First-principles data

Calculations on Ga2Te2S (Cc, No. 9) with r²SCAN+rVV10 yield a mean energy of the filled tellurium 5p states measured from the valence band edge of -2.94 eV, a number of 3p electrons per sulfur atom in filled states of 4.5 and a mean energy of the filled sulfur 3p states measured from the valence band edge of -4.21 eV.
With r²SCAN, we obtain for Y3ScC2Se2 (P3m1) a mean energy of the filled selenium 4p states measured from the valence band edge of -3.29 eV.
Calculations on KLiSn2Cl6 (P1) with r²SCAN+rVV10 yield a mean energy of the filled chlorine 3p states measured from the valence band edge of -2.31 eV.
Calculations on Sn2I3Br (P-3m1, No. 164) with r²SCAN+rVV10 yield a mean energy of the filled bromine 4p states measured from the valence band edge of -2.74 eV.
Calculations on Cs2LiAcCl6 (Fm-3m, No. 225) with r²SCAN+rVV10 yield a mean energy of the filled chlorine 3p states measured from the valence band edge of -0.90 eV.
With r²SCAN+U+rVV10, we obtain for Mn3Ge5Br16 (Cm, No. 8) a mean energy of the filled bromine 4p states measured from the valence band edge of -2.44 eV.
Calculations on ZnGa2TeS3 (P1, No. 1) with r²SCAN yield a mean energy of the filled tellurium 5s states measured from the valence band edge of -10.46 eV, a number of 5p electrons per tellurium atom in filled states of 4.4, a mean energy of the filled tellurium 5p states measured from the valence band edge of -1.93 eV, a number of 3p electrons per sulfur atom in filled states of 4.7 and a mean energy of the filled sulfur 3p states measured from the valence band edge of -2.88 eV.
With r²SCAN, we obtain for BiCu3S3 (P212121) a mean energy of the filled sulfur 3p states measured from the valence band edge of -4.08 eV.